Computed values

Crystal; Space group; Functional; Remark; Computed band gap [eV]
BaTmNpO6; P-31c; HSE; 4f levels left out; 3.19
Co₂Al; Cmmm, no. 65; r²SCAN; -; 0.00
Ba₆AgSb₂I₃; C2/m, no. 12; HSE; -; 0.00
Gd₄Si₃S₁₂; R3c, no. 161; HSE; -; 3.08